DFT results

r2SCAN with HSE06 band edges predicts that Er on the Al site (Er_Al) in alpha-aluminium oxide (using elemental reference phases for the atomic chemical potentials) (remark: the guest's 4f shell is frozen; not checked against measurements) has a formation energy with Fermi level in mid gap of 1.11 eV and a most stable charge with Fermi level in mid gap of 0.00 e.

r2SCAN+rVV10//rev-vdW-DF2 predicts that the (11-20) tantalum disilicide surface (P6422) (outer planes as cut: TaSi2/Si2/Ta2/Si2 at depths of 0.0/1.1/1.2/1.3 Å) (remark: not checked against measurements) has a surface energy of 2.61 J/m2.

r2SCAN+rVV10 gives a bilayer of α-In2Se3-type Ga2S3 (fourfold side down) in AbBcA BcCaB stacking (sites lettered from the bottom, anions in capitals) (remark: not checked against measurements) a valence band maximum relative to the vacuum above (at 0.31 of the way from Γ to M) of -7.159 eV, a share of the valence band maximum on layer 1 from the bottom of 0.00 %, a share of the valence band maximum on layer 2 from the bottom of 100 %, a conduction band minimum relative to the vacuum above (at M) of -6.522 eV, a share of the conduction band minimum on layer 1 from the bottom of 98 % and a share of the conduction band minimum on layer 2 from the bottom of 2 %.

PBEsol on rescaled r2SCAN geometries predicts that a free-standing (001) slab, 1.7 nm thick, of titanium disilicide (Fddd) ([100] transport at 300 K, thickness of 8 atomic layers, lattice parameters ordered a < b < c) (remark: not checked against measurements) has a ballistic conductance per width (Fermi level shifted by -0.2 eV) of 11.5 G₀/nm, a ballistic conductance per width (Fermi level shifted by -0.1 eV) of 11.5 G₀/nm, a ballistic conductance per width (Fermi level shifted by +0.1 eV) of 12.3 G₀/nm and a ballistic conductance per width (Fermi level shifted by +0.2 eV) of 13.9 G₀/nm.

transition-state theory on CCSD(T)//PBE0-D3(BJ) gives the gas-phase reaction BiH2(OtBu) → BiH + tBuOH (remark: not checked against measurements; the products need a change of spin) a log10 of the high-pressure rate constant in s⁻¹ (200 °C) of -2.8, a log10 of the high-pressure rate constant in s⁻¹ (300 °C) of 0.0 and a log10 of the high-pressure rate constant in s⁻¹ (400 °C) of 2.0.

optB88-vdW//rev-vdW-DF2 gives the reaction Rh(CO)4* → Rh(CO)3* + CO* on Rh(111) precovered with 4.0 CO per nm² (1.01 nm² cell) (remark: this method puts whole depositions too far uphill; a ligand is bound by another atom than usual) a reaction energy (each species adsorbed separately) of -0.40 eV.

rev-vdW-DF2 gives CO2* on tetragonal MoSi2(110) (Mo/Si termination) a shortest bond from adsorbate O to surface Mo of 2.24 Å, a shortest bond from adsorbate C to surface Si of 1.88 Å, a shortest bond from adsorbate C to surface Mo of 2.35 Å, a shortest bond from adsorbate O to surface Si of 1.78 Å and a longest O-C bond length within the adsorbate of 1.46 Å.

r2SCAN+rVV10 predicts that antipolar orthorhombic (Pbca) ZrO2 doped with 25 cat.% Sn (relaxed lattice parameters and positions (zero stress), one Zr24Sn8O64 SQS, no configurational averaging) (remark: not checked against measurements) has an energy relative to the polar Pca21 phase of -4.0 meV per formula unit.

HSE06 on r2SCAN geometries predicts that an O atom (bonded to 3 In and 1 Zn; 2.43 Å from the defect) at an O vacancy holding two H (charge +2; as one H on metal and a hydroxyl; the missing O was bonded to 4 In; nearest metals In at 2.0 Å, In at 2.1 Å, In at 2.4 Å, In at 2.6 Å and In at 3.5 Å) in amorphous ternary oxide containing indium and zinc in a mole ratio of 1 to 1 (remark: such values missed their lab check; a learned potential made the glass) has a quadrupole coupling C_Q of ¹⁷O of 1.61 MHz.

G0W0@r2SCAN + r2SCAN relaxation energies gives interstitial Ag (Ag_i) in bixbyite indium sesquioxide (Ia-3) (remark: a lower state may be missing; less sure for a partly filled d or f shell; the host's gap may be too narrow; not converged with the cell's size; not checked against measurements) a transition level above valence band (+2/+1) of 0.68 eV.

r2SCAN on r2SCAN+rVV10 geometries gives the reaction Al-N + NH3 → Al-NH2 + H-N of one molecule with one Al-N bond in a-AlN (one 1.86 Å bond, chosen for its low-lying saddle point, between the attacked Al (bonded to 4 N) and the leaving N (bonded to 4 Al, at 86°, 107° and 162° to the bond)) (remark: barely checked against measurements; a learned potential made the glass; other bonds change too; probably about 0.2 eV too low, to judge by coupled cluster on molecules; the search is unsure in glasses with a metal; includes the molecule's move from another atom, where it may react more easily; next to no barrier is left with zero-point energy; the attacked bond doesn't fully break) an activation barrier (from the molecule's lowest state beside the bond) of 0.11 eV.

HSE06 on r2SCAN geometries gives an O atom (bonded to 1 In, 1 Ga and 1 Zn; 3.29 Å from the defect) at an O vacancy holding one H (charge -1; as H on metal; the missing O was bonded to 1 Ga and 2 Zn; nearest metals Zn at 1.6 Å, Ga at 1.7 Å, Zn at 2.1 Å, Zn at 2.8 Å and Zn at 3.7 Å) in low-density a-InGaZnO4 (ρ = 5.24 g/cm³) (remark: such values missed their lab check; a learned potential made the glass; it may ionize in a larger cell; metals trap two of the electrons, and in HSE06 such forms are almost never as stable as charge +1) a quadrupole coupling C_Q of ¹⁷O of 4.57 MHz.

HSE06 gives a pair made of C on the O site and Si on the Hf site (C_O–Si_Hf) in monoclinic hafnium dioxide (most stable configuration of each charge state) (remark: not checked against measurements) a change in formation energy at a hydrostatic volume change of -1.5% (charge -2, Fermi level at the valence band top) of 120 meV, a change in formation energy at a hydrostatic volume change of +1.5% (charge -2, Fermi level at the valence band top) of -75 meV, a change in formation energy at -2% biaxial strain in the (001) plane (charge -2, Fermi level at the valence band top) of 167 meV, a change in formation energy at +2% biaxial strain in the (001) plane (charge -2, Fermi level at the valence band top) of -146 meV, a change in formation energy at -1% strain under uniaxial stress along [100] (charge -2, Fermi level at the valence band top) of 173 meV and a change in formation energy at +1% strain under uniaxial stress along [100] (charge -2, Fermi level at the valence band top) of -170 meV.

r2SCAN+rVV10//rev-vdW-DF2 predicts that Ta(N(CH3)2)3 adsorbed on N-terminated ε-TaN(10-11) (remark: the same calculation in rev-vdW-DF2 missed its lab check) has a formation energy (against Ta(s), CH4(g), NH3(g) and H2(g)) of 2.07 eV.

LDA predicts that rutile-phase TiO2 containing 1 Al in place of Ti and 1 F in place of O per 8 formula units (coherent (110) epitaxy on SnO2, most stable of the configurations tested, P1, ideal rutile setting with a ≤ b, single-domain state at 0 K, strain held fixed) (remark: the same calculation in r2SCAN+rVV10 missed its lab check; the cell is polar, so this may be a frozen ferroelectric's response; r2SCAN+rVV10 missed a lab check of how strain shifts anatase's soft mode; undoped rutile TiO2 comes out much too soft) has a polarization induced by 1 MV/cm (normal to the film, in the softer sense) of 3.33 μC/cm² and an energy density stored at 1 MV/cm (normal to the film, in the softer sense) of 1.69 J/cm³.

r2SCAN+rVV10 gives N2O adsorbed on Si(100)-(2×1), with one NH2 and one H on each dimer, and every NH2 on the same side of the row (coverage 0.85 per nm², intact) (remark: at best metastable, as a reacted form is lower in r2SCAN+rVV10) a net Bader charge on the adsorbate of -0.02 e and a vacuum level shift on adsorption of -0.05 eV.